| compound | system | theory | remark | reaction threshold energy from thermochemistry at 0 K [eV] |
|---|---|---|---|---|
| gas-phase dissociative ionization e⁻ + HfMeCl3 → HfCl3⁺ + CH3 + 2 e⁻ | - | ωB97M-V//ωB97X-D3(BJ) | not checked against measurements | 11.19 |
| gas-phase dissociative ionization e⁻ + Htriaz → triaz⁺ + H + 2 e⁻ | parent molecule: 1,3-diisopropyltriazene, triaz: the neutral radical of the 1,3-diisopropyltriazenido ligand | PBE0-D3(BJ)//ωB97X-D3(BJ) | - | 10.20 |
| the gas-phase dissociative ionization e⁻ + MoF4(NH2) → MoF3(NH2) + F⁺ + 2 e⁻ | - | PBE0-D3(BJ)//ωB97X-D3(BJ) | not checked against measurements | 21.95 |
| dissociative attachment process e + NbBr<sub>2</sub> → Br⁻ + NbBr in the gas phase | - | ωB97M-V//ωB97X-D3(BJ) | not checked against measurements | 1.00 |
| gas-phase dissociative ionization e⁻ + Ir(thd) → Ir + thd⁺ (rearranged) + 2 e⁻ | thd: 2,2,6,6-tetramethyl-3,5-heptanedionato | r²SCAN-D4//ωB97X-D3(BJ) | not checked against measurements; includes a large, rough spin-orbit shift | 9.60 |
| the gas-phase dissociative ionization e⁻ + BH(OMe) → B(OMe) + H⁺ + 2 e⁻ | - | CCSD(T)//ωB97X-D3(BJ) | not checked against measurements | 15.88 |
| the gas-phase dissociative electron attachment e⁻ + MoCl2I → MoClI + Cl⁻ | - | B2GP-PLYP-D3(BJ)//ωB97X-D3(BJ) | not checked against measurements | 0.47 |
| the gas-phase dissociative ionization e⁻ + GeF(OH) → GeF⁺ + OH + 2 e⁻ | - | r²SCAN-D4//ωB97X-D3(BJ) | not checked against measurements | 12.19 |